First-principles data

We ran optPBE-vdW on orthorhombic RuZn2Pd [No. 65] and found that its computed band gap is 0.00 eV.

When rhombohedral Sc2PC [No. 166] is calculated with optB88-vdW, the near-Fermi-level density of states (DOS, window half-width ≈ 0.2 eV) is 0.316 states/eV per atom and the mean Fermi velocity ⟨v_F⟩ is 6.104 10⁵ m/s.